Compound & Space group & Functional & Remark & Result \\
\hline
RuCd6 & Fm-3m & DFT (PBEsol) & - & electronic DOS in a window of about ±0.4 eV centered on the Fermi energy 0.421 states/eV per atom; G_VRH 36.11 GPa; Young's modulus (Voigt–Reuss–Hill average) 95.57 GPa; single-crystal elastic constant C11 118.6 GPa; single-crystal elastic constant C12 75.76 GPa; single-crystal elastic constant C44 51.23 GPa \\
Na5BrI4 & I4/mmm & optPBE-vdW & doubtful: it includes the strain energy of another functional's geometry & formation enthalpy -1.62 eV/atom \\